DFT results

MgPt3In5Te (Fmm2) by RPBE (remark: +0.66 eV on another face) => DFT-RPBE adsorption energy of atomic oxygen minus that of CO 0.93 eV